Simulation summary

formula & space group & system & method & remark & result \\
\hline
beta-Ga$_2$O$_3$ & C2/m, monoclinic & Be$_{\mathrm{Ga}}$ defect, charge -1, at a 4-fold site of Ga, Cs symmetry, atom: the defect's Be, with 4 O as neighbours & HSE06 at r2SCAN's lattice & - & Einstein frequency along the stiffest axis (all other atoms fixed) 701 cm-1 \\
C & Fd$\bar{3}$m, cubic & O$_{\mathrm{C}}$–S$_{\mathrm{C}}$ center, charge +1, Cs symmetry, atom: the defect's O, with 2 C as neighbours & r²SCAN & - & Einstein frequency along the stiffest axis (all other atoms fixed) 931 cm-1; Einstein wavenumber along the intermediate principal axis (all other atoms fixed) 736 cm-1; lowest vibrational wavenumber from the single-atom partial Hessian (all other atoms frozen) 552 cm-1 \\
aluminum nitride AlN & - & Si$_{\mathrm{Al}}$–N$_{\mathrm{i}}$ center, charge 0, Cs symmetry, atom: the defect's N, with 1 N, 1 Si and 3 Al as neighbours & r²SCAN & - & Einstein frequency along the stiffest axis (all other atoms fixed) 1030 cm-1; Einstein wavenumber along the intermediate principal axis (all other atoms fixed) 671 cm-1; lowest vibrational wavenumber from the single-atom partial Hessian (all other atoms frozen) 327 cm-1 \\
α-quartz SiO2 & P3221 & Al on Si's site next to Sn on Si's site, charge 0, C1 symmetry, atom: the defect's Al, with 4 O as neighbours & r²SCAN & - & Einstein frequency along the stiffest axis (all other atoms fixed) 608 cm-1; Einstein wavenumber along the intermediate principal axis (all other atoms fixed) 507 cm-1; lowest vibrational wavenumber from the single-atom partial Hessian (all other atoms frozen) 389 cm-1 \\
4H-SiC & P6$_3$mc, hexagonal & Cl$_{\mathrm{C}}$–Sc$_{\mathrm{Si}}$ center, 4H polytype, charge 0, Cs symmetry, atom: the defect's Cl, with 3 Si and 1 Sc as neighbours & HSE06 at r2SCAN's lattice & - & ω$_E$ (stiffest axis, all other atoms clamped, 96-site cell, 1 k-point) 304 cm-1 \\
tetragonal TiSrO$_3$ & - & v$_{\mathrm{Sr}}$–H$_{\mathrm{i}}$ center, charge -1, Cs symmetry, atom: the defect's H, with 1 O as neighbours & r²SCAN & the perfect host has unstable modes in r2SCAN & Einstein frequency along the stiffest axis (all other atoms fixed) 3609 cm-1; Einstein wavenumber along the intermediate principal axis (all other atoms fixed) 847 cm-1; lowest vibrational wavenumber from the single-atom partial Hessian (all other atoms frozen) 552 cm-1 \\
magnesium oxide MgO & - & Al$_{\mathrm{Mg}}$–B$_{\mathrm{Mg}}$ center, charge +2, Cs symmetry, atom: the defect's Al, with 6 O as neighbours & r²SCAN & - & Einstein frequency along the stiffest axis (all other atoms fixed) 419 cm-1; Einstein wavenumber along the intermediate principal axis (all other atoms fixed) 412 cm-1; lowest vibrational wavenumber from the single-atom partial Hessian (all other atoms frozen) 382 cm-1 \\
rhombohedral LaAlO3 & R-3c & Hf on Al's site next to Si on Al's site, charge +2, C1 symmetry, atom: the defect's Si, with 6 O as neighbours & r²SCAN & - & Einstein frequency along the stiffest axis (all other atoms fixed) 534 cm-1; Einstein wavenumber along the intermediate principal axis (all other atoms fixed) 481 cm-1; lowest vibrational wavenumber from the single-atom partial Hessian (all other atoms frozen) 473 cm-1 \\
HfZrO4 & Pc & C on O's site next to Mg on Hf's site, polar orthorhombic phase, Hf and Zr in alternate (001) planes, charge -1, at a 3-fold site of O, C1 symmetry, atom: the defect's C, with 1 O, 1 Hf, 1 Mg and 2 Zr as neighbours & r²SCAN & - & Einstein frequency along the stiffest axis (all other atoms fixed) 820 cm-1; Einstein wavenumber along the intermediate principal axis (all other atoms fixed) 544 cm-1; lowest vibrational wavenumber from the single-atom partial Hessian (all other atoms frozen) 431 cm-1 \\
c-BN & - & Mg$_{\mathrm{B}}$–Si$_{\mathrm{B}}$ center, charge 0, C1 but nearly Cs symmetry, atom: the defect's Si, with 4 N as neighbours & RPBE at r2SCAN's lattice & - & Einstein frequency along the stiffest axis (all other atoms fixed) 722 cm-1 \\